First-principles data

formula, symmetry, case, functional, remark, result
Al7BN8, "Cm, no. 8", "point defect Ta_{Al}, ordered alloy, 4b site with 4 N nearest neighbors at an average distance of 1.90 Å, under the growth conditions most favorable for the defect, Δμ_Ta = -0.86 eV and Δμ_Al = -1.42 eV relative to the elemental phases", r²SCAN with HSE06 band edges, the host itself is unstable; the chemical potentials are unsure; not checked against measurements, midgap formation energy 1.27 eV
RuSb, "Pnma, no. 62", "r²SCAN meta-GGA geometry, axes labelled c, a, b from longest to shortest", r²SCAN + SOC, -, ⟨v_F⟩ 3.49 ×10⁵ m/s
GaAl7N8, Cm, "Co on Ga's site, an ordered alloy", DD-RSH-CAM, this method missed its lab check, maximum stable charge state 1 e; lowest stable defect charge state -1 e
diamond cubic Si, -, "point defect Zr_{Si}, charge q = 0, with off-site relaxation of Zr, n_def = 1×10²⁰ cm⁻³", HSE06 (partly with r²SCAN force constants) + T-matrix and Boltzmann transport, "the same calculation in r2SCAN missed its lab check; from a small supercell, whose images affect the defect strongly", mean rate of pure mass-difference scattering of phonons by defects at 1 THz 0.15 ns⁻¹; mean rate of pure mass-difference scattering of phonons by defects at 1.5 THz 0.93 ns⁻¹; mean rate of pure mass-difference scattering of phonons by defects at 2 THz 4.3 ns⁻¹; mean rate of pure mass-difference scattering of phonons by defects at 3 THz 120 ns⁻¹; mean rate of pure mass-difference scattering of phonons by defects at 4 THz 93 ns⁻¹; mean rate of pure mass-difference scattering of phonons by defects at 6 THz 50 ns⁻¹
"Mo-doped In2O3 (Ia-3, 6.25% of In sites substituted, 1.9×10²¹ cm⁻³)", -, "uncharged dopants in a regular array, each next to 6 oxygen atoms, r2SCAN lattice as before doping, point symmetry -3 at the dopant, SOC ignored", TASK on r²SCAN geometries, "not checked against measurements; another form is close in energy, and other methods may prefer it; one dopant per cell can't show mixed charge states", number of free carriers per dopant atom in the host bands 0.00
free-standing (110) film of 7 cation layers cut from zinc blende (F-43m) AlN, -, "bare slab, Miller indices for a 4.4 × 4.4 × 4.4 Å cell", HSE06 on r²SCAN+rVV10 geometries, not checked against measurements; the k-mesh can miss a band edge, average bulk-based EA of the two surfaces 2.38 eV
elementary step CH2C(O)O* + * → CH2* + CO2* on Co(0001), -, -, harmonic transition-state theory on optB88-vdW//rev-vdW-DF2, the same calculation in rev-vdW-DF2 missed its lab check on barriers, "log10(k_f/s⁻¹) at 200 °C 6.1; log10(k_f/s⁻¹) at 300 °C 7.3; log10(k_f/s⁻¹) at 400 °C 8.2; log10 of the reverse rate coefficient in s⁻¹ per surface site at 300 °C, for unit coverages of the reacting species 6.6"
first intermediate in the aqueous cleavage of the Si-O bond of Si(OSiH3)F2-OSiH3 (a cluster model of SiO2) by F⁻, -, "3 further explicit waters, etchant at 1 mol/L, associative path; at this point: adduct", B3LYP-D4/C-PCM, -, length of the Si–O bond to the leaving group 1.670 Å
aqueous cleavage of the Si-O bond of Si(OSi(OH)3)2F-OSi(OH)3 (a cluster model of SiO2) by HF with H3O⁺, -, associative route in 1 M pre-associated etchant with 3 extra explicit solvent waters, PBE0-D3(BJ)/SMD//B3LYP-D4, this method missed its lab check; the change with temperature is unreliable, log10 of the reaction rate per bond in 1/s from the Eyring equation at 80 °C with the preassociated etchant complex at 1 M 0.9
a free-standing (001) film of 10 cation layers cut from rutile (P42/mnm) TiO2, -, "at -2% biaxial strain, bare", PBEsol on r²SCAN+rVV10 geometries, not checked against measurements; these methods wrongly put other TiO2 phases below rutile, energy relative to the bulk rutile (P42/mnm) phase without strain 362.0 meV per cation; energy of the equally strained crystal that it was cut from relative to the bulk rutile (P42/mnm) phase without strain 34.4 meV per cation
Cu(111) (clean surface), -, "surface Cu atom (bonded to 9 Cu, and to C of the adsorbate; 0.4 Å above the adsorbate-free surface's top heavy atom) beside intact adsorbed 1,3-dimethylimidazol-2-ylidene, adsorbate coverage of 1.14 per nm²", r²SCAN on r²SCAN+rVV10 geometries, -, "Cu Bader charge (ground state) 0.15 e; final-state Bader charge of Cu, including the core-hole charge 0.64 e"
decomposition of chemisorbed or physisorbed AlH2I to surface-bound AlHI and H on Al/Co-terminated CoAl(110), -, -, harmonic transition-state theory on optB88-vdW//rev-vdW-DF2, the same calculation in rev-vdW-DF2 missed its lab check on barriers, "log10(k_f/s⁻¹) at 200 °C 13.0; log10(k_f/s⁻¹) at 300 °C 13.0; log10(k_f/s⁻¹) at 400 °C 13.0; log10 of the reverse rate coefficient in s⁻¹ per surface site at 300 °C, for unit coverages of the reacting species 11.6; log10 of the reaction probability per gas-surface collision at 300 °C 0.0"
Nb, Im-3m, "free-standing 0.99 nm diameter [111] nanowire, 12 atoms per repeat, 300 K, current along the wire", r²SCAN, "not checked against measurements; the relaxation wasn't fully converged; magnetic here, unlike the bulk, perhaps spuriously; functionals differ widely on its moments", ballistic conductance at -0.2 eV relative to the Fermi level 11.2 G₀; ballistic conductance at -0.1 eV relative to the Fermi level 9.88 G₀; ballistic conductance at +0.1 eV relative to the Fermi level 11.2 G₀; ballistic conductance at +0.2 eV relative to the Fermi level 11.0 G₀
abstraction AlCl3(g) + SiCl3(g) → AlCl2(g) + SiCl4(g), -, -, ωB97M-V//ωB97X-D3(BJ), -, "298 K reaction enthalpy 25.1 kJ mol⁻¹; Δ_rG(100 °C, 1 bar) 29.6 kJ mol⁻¹; Δ_rG(200 °C, 1 bar) 30.8 kJ mol⁻¹; Δ_rG(300 °C, 1 bar) 32.0 kJ mol⁻¹; Δ_rG(400 °C, 1 bar) 33.2 kJ mol⁻¹"
am-HfO2 with a surface OH concentration of 6.7 per nm², -, "surface Hf atom (bonded to 6 O, and to F of the adsorbate; 3.3 Å below the adsorbate-free surface's top heavy atom) beside intact adsorbed CHF3, adsorbate coverage of 0.84 per nm²", r²SCAN ΔSCF on r²SCAN+rVV10 geometries, "its lab check passed, but had no case like this; one small patch, and a learned potential made the glass; its calibration, in a metal, may not carry over; less sure for a transition metal in a compound", Hf 4f7/2 XPS binding energy referred to the vacuum level of the surface before adsorption and calibrated to a single measured peak 20.83 eV
amorphous InGaZnO4 (cooled at 270 K/ps), -, "Ga atom (bonded to 4 O; 2.60 Å from the defect) at interstitial H (charge +1; as a hydroxyl; nearest metals Zn at 2.5 Å, Ga at 2.6 Å, In at 2.6 Å, Zn at 2.9 Å and In at 3.1 Å)", r²SCAN, "such values missed their lab check; a learned potential made the glass; the sign means little, as η is near 1", nuclear quadrupole coupling constant C_Q of ⁷¹Ga -21.3 MHz; quadrupole asymmetry parameter η 0.96
removal of one fluorine atom from an isolated ScF3 molecule to leave ScF2, -, -, r²SCAN-D4//ωB97X-D3(BJ), not checked against measurements, bond dissociation energy D_0 6.78 eV
"GaN (wurtzite), Zn content 16.7% and Ti content 16.7% of cation sites", -, "(0001) epitaxial film, +2% biaxial strain, alloy modeled by one Ga32Zn8Ti8N48 SQS", PBEsol, not checked against measurements, "ε_11^S (static, ⊥ c) 12.81; c-axis static dielectric constant, strain-clamped 15.08"
bcc Mo(110) / 3 atomic planes of N-terminated rock-salt TiN(111) / bcc W(110) junction, -, "stack given from the bottom up, 10/9/10 in-plane cell matching, maximum strain 1.1%, parallel close-packed rows", r²SCAN, an idealized interface, "interface spacing between the bottom Mo and TiN 1.25 Å; shortest interfacial Mo-N distance, bottom Mo to TiN 2.06 Å; shortest interfacial Mo-Ti distance, bottom Mo to TiN 2.80 Å"
a-Si3N4 with 4.3 NH2/nm² and 4.3 NH/nm², -, "reaction [C5H7O2]* + MoO2Br2 → Br* + [C5H7O2]MoO2Br at a full inhibitor layer of acetylacetone (enol) (bound by Hacac + NH2* → C5H7O2* + NH3; 3.4 per nm²), less one molecule per cell,, supercell area of 1.16 nm²", rev-vdW-DF2//r²SCAN+rVV10, not checked against measurements; its edge-sharing tetrahedra may be unusually reactive; one patch of a glass that a learned potential made; the slab has a lower form, apparent barrier (transition state vs. separated reactants) 1.83 eV; surface reaction barrier starting from the adsorbed state 2.63 eV; energy change of reaction from isolated reactants to adsorbed products 0.38 eV; ΔE_rxn (separated reactants → separated products) 0.14 eV
gas-phase ion-pair formation e⁻ + SnEtCl2 → SnCl2⁻ + C2H5⁺ + e⁻, -, -, PBE0-D3(BJ)//ωB97X-D3(BJ), not checked against measurements, thermochemical reaction threshold ΔE(0 K) 7.43 eV
CH3 on (111)-oriented iridium with a preadsorbed MeCp density of 1.9 × 10¹⁴ cm⁻², -, A = 1.61 nm², RPBE//rev-vdW-DF2, the same calculation in rev-vdW-DF2 missed its lab check on clean surfaces, E_ads (negative if bound) -1.59 eV
interstitial Ga atom in organosilicate glass (SiCOH) with CH3:Si = 1:1, -, averaged over the lowest-energy site in each cell, r²SCAN+rVV10 on r²SCAN geometries, not checked against measurements; the glass is a bond-switching model; inside a band, (+/2+) thermodynamic transition level above the valence band edge -0.52 eV
gaseous BCl2(AsH3), -, name: (arsine)dichloroboron, PBE0-D3(BJ)//ωB97X-D3(BJ), not checked against measurements, VIE 6.64 eV; adiabatic ionisation potential (AIP) 6.09 eV; vertical electron affinity EA_v 0.21 eV; adiabatic EA 0.99 eV; anion VDE 2.03 eV
hexagonal BN, -, "H_{i}–C_{B} complex, trigonal C_3v center with net charge 0, cell parameters taken from experiment", RPBE, -, H–C bond length at the defect 1.093 Å
"Ru/Ru(0001), single adatom at an A-type step", -, -, r²SCAN+rVV10, this method missed its lab check on metal adatoms; the slab's magnetism may be an artefact, "step-foot adsorption energy, E_ads = E(slab+atom) − E(slab) − E(atom) -6.344 eV"
"amorphous multicomponent oxide with In, Ga and Zn cations in a mole ratio of 3:1:1", -, "O atom (bonded to 3 In; to 4 In without the defect; 2.91 Å from the defect) at interstitial H (charge -1; as H on metal; nearest metals In at 2.0 Å, In at 2.0 Å, In at 2.8 Å, In at 2.9 Å and In at 3.0 Å)", r²SCAN, such values missed their lab check; a learned potential made the glass; usually not the lowest form at this charge; includes a lasting rearrangement of the glass, oxygen-17 quadrupolar coupling C_Q 6.29 MHz; quadrupole asymmetry parameter η 0.26
gaseous Re(O)H⁻, -, "quartet, anion of: hydridooxorhenium", ωB97X-D3(BJ), -, net Hirshfeld charge on the Re atom -0.35 e; net Hirshfeld charge on the O atom -0.47 e; net Hirshfeld charge on the H atom -0.18 e; Re Hirshfeld spin population 2.81; O Hirshfeld spin population 0.15; H Hirshfeld spin population 0.04
Ge, "Fd-3m, no. 227", "30° Shockley partial dislocation with an Li interstitial, Burgers vector 1/6⟨112⟩, line along ⟨110⟩, glide plane (111), core structure: glide set, with its core atoms paired along the line, one defect per 16.1 Å of line", HSE06 on r²SCAN geometries, the same calculation in r2SCAN missed its lab check in Si; an electronic state is unsure, "E_b to the dislocation (E_b > 0 attractive), E_F − E_VBM = 0.11 eV 0.34 eV; E_b to the dislocation (E_b > 0 attractive), E_F − E_VBM = 0.61 eV 0.34 eV"
substitutional F on the O site in amorphous Ga-Zn-O (Ga:Zn = 1:5), -, "on O site, pre-defect bond distances to Ga/Zn/Zn = 1.81/1.86/1.92 Å, E_C − E_F = 0, w.r.t. ½F2 and ½O2", DD-PBE0, a learned potential made the glass; not checked against measurements; one site in one model, energy required to form the defect in charge state +1 -0.26 eV
single H2 molecule on a pristine freestanding hexagonal SiO2 bilayer, -, translocation transition state, r²SCAN+rVV10, -, guest-induced pore widening (mean lateral shift of the nearest atoms away from the guest) 0.01 Å; displacement of the most displaced sheet atom 0.05 Å; deformation energy E_def of the sheet 0.01 eV; total m_spin 0.00 μ_B
"single K atom on Se-deficient freestanding monolayer 1H-MoSe2, one Se atom removed from the top surface", -, "relaxed adsorption configuration, approached from below", r²SCAN+rVV10, -, electrons lost by K according to Bader charge analysis 0.89 e; m_Hirshfeld(K) 0.00 μ_B; N↑ − N↓ 1 μ_B; minimum K–Se separation 3.19 Å